amorphous HfO2 with 6.7 F per nm², Cl atom (bonded to Zr, and to Hf of the surface; one of 2 alike) of intact adsorbed ZrCl4, coverage 0.84 per nm²; HSE06 ΔSCF on r2SCAN+rVV10 geometries (remark: its lab check passed, but had no case like this; one small patch, and a learned potential made the glass; the surface is metastable, as it has a lower form; a bond of the surface opens); Cl 2p3/2 BE (vs. E_vac of the adsorbate-free surface, one-point calibration to experiment): 204.96 eV
clean Co(0001), Cl atom (bonded to Ta) of intact adsorbed TaCl5, surface coverage 1.19 nm⁻²; r2SCAN ΔSCF on r2SCAN+rVV10 geometries (remark: its lab check passed, but had no case like this; a charge-transfer final state, so the main line may lie higher); binding energy of the Cl 2p3/2 photoemission line (zero at the Fermi level, calibrated using one measured line): 197.78 eV
hydrogen-passivated Si(100)-2×1 surface with a single H on every dimer atom, Cl atom (bonded to Si of the surface) of adsorbed atomic Cl, surface coverage 0.85 nm⁻²; HSE06 ΔSCF on r2SCAN+rVV10 geometries (remark: its lab check passed, but had no case like this; a bond of the surface opens); Cl 2p3/2 BE (vs. E_vac of the adsorbate-free surface, one-point calibration to experiment): 203.92 eV
Ge(100)-(2×1), with one OH and one H on each dimer, and every OH on the same side of the row, Cl atom (in Cl3Ti; bonded to Ti; one of 3 alike) of the adsorbed product of the step O-H* + TiCl4 → O-TiCl3* + HCl, coverage 0.78 per nm²; HSE06 ΔSCF on r2SCAN+rVV10 geometries (remark: its lab check passed, but had no case like this; the product may have lower forms); Cl 2p3/2 BE (vs. E_vac of the adsorbate-free surface, one-point calibration to experiment): 203.82 eV